First-principles data

- Cu3ZnAl2 (space group Cmmm): SCAN+rVV10 mean density of states in a window of roughly ±0.4 eV centred on EF 0.180 states/eV per atom
- HfW4Se5Te5 (space group P3m1): SCAN+rVV10 mean density of states in a window of roughly ±0.4 eV centred on EF 0.469 states/eV per atom
- TiV3Te8 (space group R-3m), spins parallel: HSE06+D3(BJ) mean density of states in a window of roughly ±0.4 eV centred on EF 0.310 states/eV per atom, spin polarization near the Fermi level 35.51 %, largest on-site spin moment 1.811 μB
- FeNi9Cu2 (space group P4/mmm): BLYP mean density of states in a window of roughly ±0.4 eV centred on EF 1.134 states/eV per atom, spin polarization near the Fermi level -54.77 %, largest on-site spin moment 2.779 μB
- Ti6NbAl5 (space group Cmmm): optPBE-vdW mean density of states in a window of roughly ±0.4 eV centred on EF 0.912 states/eV per atom
- SnAu2H8 (space group P-1), +0.8% uniaxial strain along [100]: LDA (remark: doubtful: the average over energy may be far from the value at the Fermi level itself, and can even change the other way) mean density of states in a window of roughly ±0.4 eV centred on EF 0.052 states/eV per atom
- Ti7P3 (space group P63mc): PBEsol mean density of states in a window of roughly ±0.4 eV centred on EF 0.951 states/eV per atom
- HfRuGe (space group Pnma), -1% biaxial strain in the (100) plane: r2SCAN mean density of states in a window of roughly ±0.4 eV centred on EF 0.366 states/eV per atom, total energy per atom referenced to zero strain 4.245 meV atom⁻¹, direction-averaged in-plane stress σip (positive for tension) -4.055 GPa